Compound & Space group & System & Functional & Barrier to splitting adsorbed NH3 in RPBE [eV] & Barrier to splitting gaseous NH3 in RPBE [eV] & Energy of NH3's fragments side by side in RPBE [eV] & Transition-state energy for splitting NH3 in RPBE [eV] & Adsorption energy of whole NH3 in RPBE [eV] \\
\hline
NaGdCu2P2 & P-3m1 & (0001) surface & RPBE & 1.34 & 0.89 & 0.50 & 0.89 & -0.44 \\
Re2P & Pnma, #62 & (101) slab & RPBE & 1.27 & 0.44 & -0.91 & 0.44 & -0.83 \\